## 3C-silicon carbide, diffusion of silicon-site arsenic via silicon vacancies, path: the lowest for long-range travel, charge 0
PBEsol results
remark: not checked against measurements
migration energy: 5.10 eV

## vanadium aluminum carbide (P63/mmc), tungsten diffusion by exchange with a vacancy, occupying the Al lattice site, associated with a missing Al atom
RPBE on r2SCAN geometries results
remark: not checked against measurements; activation energies built on it missed their lab check
migration energy in the (001) plane: 1.33 eV
energy of the highest solute–vacancy exchange transition state above the lowest-energy solute–vacancy pair: 1.33 eV